Simulation summary

A boron-for-aluminum substitution neighboring a nitrogen vacancy in AlN (charge 0, spin 1/2, about Cs symmetry, nucleus: Al with 4 N at 1.88 to 1.91 Å, 2.87 Å from the atom with the most spin, mean of 2 alike, the lower in isotropic coupling's size of 2 such) was studied in hybrid DFT (HSE06) (remark: the isotropic part lacks core polarization), where its isotropic component of the aluminum-27 hyperfine interaction equals 13.1 MHz and its axial part b of the aluminum-27 hyperfine interaction (A∥ = A_iso + 2b) equals 1.68 MHz. An aluminum-for-hafnium substitution neighboring a gallium-for-hafnium substitution in HfZrO4 (#7) (polar orthorhombic phase, Hf and Zr in alternate (001) planes, charge -1, spin 1/2, about C1 symmetry, nucleus: Al with 6 O at 1.85 to 2.04 Å, part of the defect, 1.85 Å from the atom with the most spin) was studied in r2SCAN on HSE06 geometries (remark: this charge is never the stable one; the isotropic part lacks core polarization), where its isotropic component of the aluminum-27 hyperfine interaction equals -28.4 MHz and its axial part b of the aluminum-27 hyperfine interaction (A∥ = A_iso + 2b) equals 1.14 MHz. A gallium-for-aluminum substitution neighboring an aluminum vacancy in sapphire (Al2O3) (charge -1, spin 1, about C1 symmetry, nucleus: Al with 6 O at 1.89 to 1.94 Å, part of the defect, 3.74 Å from the atom with the most spin) was studied in hybrid DFT (HSE06) (remark: the isotropic part lacks core polarization), where its isotropic component of the aluminum-27 hyperfine interaction equals -0.33 MHz and its axial part b of the aluminum-27 hyperfine interaction (A∥ = A_iso + 2b) equals 0.28 MHz. Within PBEsol on HSE06 geometries, an aluminum-for-indium substitution neighboring a nitrogen-for-oxygen substitution in cubic In2O3 (charge 0, spin 1/2, on the In site with 6 O at a mean 2.18 Å, about C1 symmetry, nucleus: Al with 5 O at 1.96 to 2.02 Å and 1 N at 2.01 Å, part of the defect, 2.01 Å from the atom with the most spin) (remark: the isotropic part lacks core polarization) is found to have an isotropic component of the aluminum-27 hyperfine interaction of -24.6 MHz and an axial part b of the aluminum-27 hyperfine interaction (A∥ = A_iso + 2b) of 0.64 MHz. Within r2SCAN on HSE06 geometries, an aluminum-for-zirconium substitution neighboring a fluorine-for-oxygen substitution in monoclinic ZrO2 (#14) (charge +1, spin 1/2, on the O site with 3 Zr at a mean 2.09 Å, about C1 symmetry, nucleus: Al with 5 O at 1.85 to 1.98 Å, part of the defect, 2.93 Å from the atom with the most spin) (remark: a lower, rearranged state exists; the isotropic part lacks core polarization) is found to have an isotropic component of the aluminum-27 hyperfine interaction of -4.65 MHz and an axial part b of the aluminum-27 hyperfine interaction (A∥ = A_iso + 2b) of 0.45 MHz. Al on Si's site next to Si on C's site in 4H-SiC (P63mc) (4H polytype, charge 0, spin 1/2, on the quasi-cubic site of C and the quasi-cubic site of Si, about C3v symmetry, nucleus: Al with 3 C at 1.93 Å and 1 Si at 2.36 Å, part of the defect, 2.36 Å from the atom with the most spin) was studied in DD-PBE0 on HSE06 geometries (remark: the isotropic part lacks core polarization), where its isotropic component of the aluminum-27 hyperfine interaction equals -16.3 MHz and its axial part b of the aluminum-27 hyperfine interaction (A∥ = A_iso + 2b) equals 17.3 MHz.